DFT results

Crystal	System	Functional	Remark	Result
amorphous phase of Ta3N5	reaction Ta-N + CH3OH → Ta-OCH3 + H-N of one molecule with one Ta-N bond, one 1.91 Å bond screened for low product energy, nearest neighbours 6 N for the attacked Ta and 3 Ta for the leaving N, whose remaining bonds lie 95° and 112° from this one	r2SCAN+rVV10	this method missed its lab check on reaction energies; a learned potential made the glass; other bonds change too; the search is unsure in glasses with a metal; the molecule falls apart with no barrier; the attacked bond doesn't fully break	ΔG of reaction at 25 °C, 1 bar per gas 0.60 eV; ΔG of reaction at 400 °C, 1 bar per gas 1.39 eV; ΔG of reaction at 900 °C, 1 bar per gas 2.39 eV
hydrogenated amorphous silicon carbonitride (SiCN:H) with 21% H (modelled as Si46N32C26H28)	reaction Si-N + H2 → Si-H + H-N of one molecule with one Si-N bond, at one 1.87 Å bond picked for a low transition state, with the attacked Si bonded to 3 N and 1 C, and the leaving N to 3 Si at angles of 108° and 133° to the bond	r2SCAN+rVV10	this method missed its lab check on reaction energies; the glass is a bond-switching model; this glass's gap and easiest reactions may be those of defects	ΔG of reaction at 25 °C, 1 bar per gas -0.09 eV; ΔG of reaction at 400 °C, 1 bar per gas 0.43 eV; ΔG of reaction at 900 °C, 1 bar per gas 1.15 eV
organosilicate glass (SiCOH) with one methyl group to each Si (modelled as Si22C22O33H66)	reaction Si-CH3 + CH3OH → Si-OCH3 + CH4 of one molecule with one Si-CH3 bond, at one 1.84 Å bond picked as typical, with the attacked Si bonded to 3 O and 1 C, and the leaving C to 3 H and 1 Si at angles of 110°, 111° and 112° to the bond	r2SCAN+rVV10	this method missed its lab check on reaction energies; the glass is a bond-switching model	Gibbs free energy of reaction at 25 °C with the byproduct released to the gas phase and each gas at 1 bar -1.12 eV; Gibbs free energy of reaction at 400 °C with the byproduct released to the gas phase and each gas at 1 bar -1.00 eV; Gibbs free energy of reaction at 900 °C with the byproduct released to the gas phase and each gas at 1 bar -0.84 eV
amorphous phase of ZrO2	reaction Zr-O + CH3OH → Zr-OCH3 + H-O of one molecule with one Zr-O bond, local geometry of one bond selected for a low transition state: length 2.02 Å, Zr–O–Zr angles involving it 130° and 132°, 6 O nearest neighbours at the attacked Zr, 3 Zr at the leaving O	r2SCAN+rVV10	this method missed its lab check on reaction energies; a learned potential made the glass; other bonds change too; the search is unsure in glasses with a metal; the attacked bond doesn't fully break	ΔG of reaction at 25 °C, 1 bar per gas 0.93 eV; ΔG of reaction at 400 °C, 1 bar per gas 1.69 eV; ΔG of reaction at 900 °C, 1 bar per gas 2.65 eV
amorphous phase of HfSiO4	reaction Si-O + HBr → Si-Br + H-O of one molecule with one Si-O bond, one site chosen for a low-lying TS, bond length 1.61 Å, attacked Si neighbors: 4 O, leaving O neighbors: 1 Si + 1 Hf, Si–O–Hf angle: 109°	r2SCAN+rVV10	this method missed its lab check on reaction energies; a learned potential made the glass; other bonds change too; the search is unsure in glasses with a metal; the attacked bond doesn't fully break	ΔG of reaction at 25 °C, 1 bar per gas 0.75 eV; ΔG of reaction at 400 °C, 1 bar per gas 1.34 eV; ΔG of reaction at 900 °C, 1 bar per gas 2.10 eV
amorphous Si4O5N2	reaction Si-N + HCl → Si-Cl + H-N of one molecule with one Si-N bond, at one 1.73 Å bond picked as typical, with the attacked Si bonded to 2 O and 2 N, and the leaving N to 3 Si at angles of 107° and 129° to the bond	r2SCAN+rVV10	this method missed its lab check on reaction energies; a learned potential made the glass; the attacked bond doesn't fully break	ΔG of reaction at 25 °C, 1 bar per gas 1.74 eV; ΔG of reaction at 400 °C, 1 bar per gas 2.34 eV; ΔG of reaction at 900 °C, 1 bar per gas 3.13 eV
amorphous phase of Al2SiO5	reaction Al-O + HBr → Al-Br + H-O of one molecule with one Al-O bond, single typical site: bond length 1.81 Å, Al under attack with 4 O neighbors, departing O with 3 Al neighbors and angles to the bond of 110° and 115°	r2SCAN+rVV10	this method missed its lab check on reaction energies; a learned potential made the glass; other bonds change too; the search is unsure in glasses with a metal; the attacked bond doesn't fully break; the search may have missed a lower form	ΔG of reaction at 25 °C, 1 bar per gas 1.54 eV; ΔG of reaction at 400 °C, 1 bar per gas 2.15 eV; ΔG of reaction at 900 °C, 1 bar per gas 2.93 eV
H-free a-SiO_xC_y with 9 at.% C (cell composition Si42C10O64)	reaction Si-O + HBr → Si-Br + H-O of one molecule with one Si-O bond, scission of a representative 1.66 Å bond, with 3 O and 1 C around the attacked silicon and 2 Si subtending 129° at the leaving oxygen	r2SCAN+rVV10	this method missed its lab check on reaction energies; the glass is a bond-switching model; the attacked bond doesn't fully break	ΔG of reaction at 25 °C, 1 bar per gas 2.19 eV; ΔG of reaction at 400 °C, 1 bar per gas 2.79 eV; ΔG of reaction at 900 °C, 1 bar per gas 3.57 eV
amorphous phase of InGaZnO4	reaction In-O + H2 → In-H + H-O of one molecule with one In-O bond, one scissile bond of 2.09 Å picked for a low-energy TS, attacked In centre bearing 5 O, departing O bearing 1 Zn and 2 In at 93° and 132° to the scissile bond	r2SCAN+rVV10	this method missed its lab check on reaction energies; a learned potential made the glass; other bonds change too; the search is unsure in glasses with a metal; reducing the cations instead may be far more favourable; includes a lasting rearrangement of the glass	ΔG of reaction at 25 °C, 1 bar per gas 0.59 eV; ΔG of reaction at 400 °C, 1 bar per gas 1.07 eV; ΔG of reaction at 900 °C, 1 bar per gas 1.70 eV
organosilicate glass (SiCOH) with CH2 as a quarter of its bridges (modelled as Si32C16O48H32)	reaction Si-O + H2S → Si-SH + H-O of one molecule with one Si-O bond, at one 1.63 Å bond picked as typical, with the attacked Si bonded to 4 O, and the leaving O to 2 Si at an angle of 144° to the bond	r2SCAN+rVV10	this method missed its lab check on reaction energies; the glass is a bond-switching model	ΔG of reaction at 25 °C, 1 bar per gas 2.56 eV; ΔG of reaction at 400 °C, 1 bar per gas 3.16 eV; ΔG of reaction at 900 °C, 1 bar per gas 3.89 eV
amorphous La2O3	reaction La-O + NH3 → La-NH2 + H-O of one molecule with one La-O bond, at one 2.55 Å bond picked for a low transition state, with the attacked La bonded to 6 O, and the leaving O to 4 La at angles of 89°, 94° and 122° to the bond	r2SCAN+rVV10	this method missed its lab check on reaction energies; a learned potential made the glass; other bonds change too; the search is unsure in glasses with a metal; the attacked bond doesn't fully break	ΔG of reaction at 25 °C, 1 bar per gas 0.17 eV; ΔG of reaction at 400 °C, 1 bar per gas 0.79 eV; ΔG of reaction at 900 °C, 1 bar per gas 1.57 eV
amorphous Hf2Si2O5N2	reaction Si-O + HBr → Si-Br + H-O of one molecule with one Si-O bond, at one 1.67 Å bond picked as typical, with the attacked Si bonded to 2 O and 2 N, and the leaving O to 2 Si at an angle of 129° to the bond	r2SCAN+rVV10	this method missed its lab check on reaction energies; a learned potential made the glass; other bonds change too; the search is unsure in glasses with a metal	ΔG of reaction at 25 °C, 1 bar per gas 1.89 eV; ΔG of reaction at 400 °C, 1 bar per gas 2.51 eV; ΔG of reaction at 900 °C, 1 bar per gas 3.31 eV
amorphous phase of GeSe	reaction Ge-Ge + H2S → Ge-SH + H-Ge of one molecule with one Ge-Ge bond, chosen typical bond 2.6 Å, attacked Ge 3×Se + 1×Ge, leaving Ge 2×Se + 1×Ge at 94°, 103° to the bond	r2SCAN+rVV10	this method missed its lab check on reaction energies; a learned potential made the glass; the attacked bond doesn't fully break	ΔG of reaction at 25 °C, 1 bar per gas 1.94 eV; ΔG of reaction at 400 °C, 1 bar per gas 2.56 eV; ΔG of reaction at 900 °C, 1 bar per gas 3.34 eV
amorphous phase of LaAlO3	reaction Al-O + H2 → Al-H + H-O of one molecule with one Al-O bond, one site chosen for a low-lying TS, bond length 1.76 Å, attacked Al neighbors: 4 O, leaving O neighbors: 1 Al + 3 La, angles to the bond: 84°, 123°, 131°	r2SCAN+rVV10	this method missed its lab check on reaction energies; a learned potential made the glass; other bonds change too; the search is unsure in glasses with a metal; the attacked bond doesn't fully break	ΔG of reaction at 25 °C, 1 bar per gas 0.85 eV; ΔG of reaction at 400 °C, 1 bar per gas 1.36 eV; ΔG of reaction at 900 °C, 1 bar per gas 2.04 eV
OSG (SiCOH) with one methyl group per three Si atoms (modeled as Si30C10O55H30)	reaction Si-CH3 + HBr → Si-Br + CH4 of one molecule with one Si-CH3 bond, one site picked for a low-lying TS, d(Si–C) = 1.83 Å, attacked Si bound to 3 O + 1 C, leaving C to 3 H + 1 Si, ∠Si–C–X = 110°, 110°, 112°	r2SCAN+rVV10	this method missed its lab check on reaction energies; the glass is a bond-switching model	Gibbs free energy of reaction at 25 °C with the byproduct released to the gas phase and each gas at 1 bar -0.80 eV; Gibbs free energy of reaction at 400 °C with the byproduct released to the gas phase and each gas at 1 bar -0.75 eV; Gibbs free energy of reaction at 900 °C with the byproduct released to the gas phase and each gas at 1 bar -0.65 eV